First-principles data

## FrLuSe2 [R-3m], (11-20) surface, 4.1 Å film
PET-MAD-S 1.6+D3(BJ) (machine-learned potential) results
specific surface energy: 0.39 J/m2

## Lu1 O3 Sc1 [Pnma], (001) face, 10.6 Å film
HSE06 results
specific surface energy: 1.51 J/m2

## CrB-type LaGa, (100) face, 6.7 Å film
MS-PBEl results
remark: doubtful: it includes the strain energy of another functional's geometry
specific surface energy: 1.03 J/m2

## F1 O1 V1 [P41212], (001) face, 6.1 Å film
LDA results
remark: doubtful: it includes the strain energy of another functional's geometry
specific surface energy: 1.50 J/m2